{"compound": "triclinic CrC7O5NHF2", "space_group": "P-1, no. 2", "method": "r2SCAN+rVV10", "net magnetic moment μ [μ_B/atom]": 0.0}
{"compound": "rhombohedral InSnTe2", "space_group": "R-3m, no. 166", "method": "DFT (r2SCAN)", "net magnetic moment μ [μ_B/atom]": 0.0}
{"compound": "triclinic CaFe2Sb2(PO4)5(SO4)", "space_group": "P1, no. 1", "method": "r2SCAN+U", "remark": "the magnetic order is undecided", "net magnetic moment μ [μ_B/atom]": 0.3}
{"compound": "triclinic Li2MgSiTe2Se2", "space_group": "P1, no. 1", "method": "r2SCAN+rVV10", "net magnetic moment μ [μ_B/atom]": 0.0}
{"compound": "orthorhombic BaNb3O6", "space_group": "Immm, no. 71", "method": "DFT (r2SCAN)", "remark": "the magnetic order is undecided", "net magnetic moment μ [μ_B/atom]": 0.0}
{"compound": "orthorhombic Mg3Mo2O9", "space_group": "Pnma, no. 62", "method": "DFT (r2SCAN)", "net magnetic moment μ [μ_B/atom]": 0.0}
{"compound": "Ba4Ge3Bi", "space_group": "Amm2", "method": "r2SCAN+rVV10", "remark": "the magnetic order is undecided", "net magnetic moment μ [μ_B/atom]": 0.1}
{"compound": "trigonal Sc6Mg2B8F", "space_group": "P3m1, no. 156", "method": "DFT (PBEsol)", "net magnetic moment μ [μ_B/atom]": 0.0}
{"compound": "LuIG (Lu3Fe5O12)", "method": "r2SCAN+U", "net magnetic moment μ [μ_B/atom]": 0.2, "measured": "saturation moment per atom = 0.254 μB (garnet, 0 K)"}
{"compound": "orthorhombic Zr3Mo4Ge2Si2", "space_group": "Immm, no. 71", "method": "DFT (r2SCAN)", "net magnetic moment μ [μ_B/atom]": 0.0}
{"compound": "orthorhombic SrYPd2", "space_group": "Pmmn, no. 59", "method": "DFT (r2SCAN)", "net magnetic moment μ [μ_B/atom]": 0.0}
{"compound": "hexagonal VRe2N2", "space_group": "P6_3/mmc, no. 194", "method": "DFT (r2SCAN)", "net magnetic moment μ [μ_B/atom]": 0.0}
{"compound": "rhombohedral Ge3Ir2Te3", "space_group": "R-3, no. 148", "method": "DFT (r2SCAN)", "net magnetic moment μ [μ_B/atom]": 0.0}
{"compound": "hexagonal ordered Ta0.75Nb0.25N", "space_group": "P-62m, no. 189", "method": "DFT (r2SCAN)", "net magnetic moment μ [μ_B/atom]": 0.0}
{"compound": "cubic Zr4Cu4In3Ge", "space_group": "P-43m, no. 215", "method": "DFT (r2SCAN)", "net magnetic moment μ [μ_B/atom]": 0.0}
{"compound": "trigonal Co2NiBe3", "space_group": "P-3m1, no. 164", "method": "DFT (r2SCAN)", "remark": "the magnetic order is undecided", "net magnetic moment μ [μ_B/atom]": 0.0}